When the Ag interstitial (Ag_i) in WO3 in P21/c is calculated with HSE06 (remark: this charge state isn't settled), the Ag–O nearest-neighbour bond length for charge +3 is 1.98 Å, the Ag–O nearest-neighbour bond length for charge +2 is 2.12 Å and the Ag–O nearest-neighbour bond length for charge +1 is 2.35 Å.

We ran r2SCAN on an Ag-on-Zr substitution (AgZr) in ordered Hf0.5Zr0.5O2 in P-1 (alloy with an ordered atomic arrangement) and found that its Ag–O nearest-neighbour bond length for charge +1 is 1.98 Å, its off-center displacement of Ag (charge state +1) is 0.63 Å, its Ag–O nearest-neighbour bond length for charge -3 is 2.26 Å and its off-center displacement of Ag (charge state -3) is 0.09 Å.

When an Ag-on-Ti substitution (AgTi) in tetragonal PbTiO3 in P4mm is calculated with r2SCAN (remark: this charge state isn't settled), the Ag–O nearest-neighbour bond length for charge +1 is 2.01 Å, the off-center displacement of Ag (charge state +1) is 0.20 Å, the Ag–O nearest-neighbour bond length for charge -3 is 2.16 Å and the off-center displacement of Ag (charge state -3) is 0.34 Å.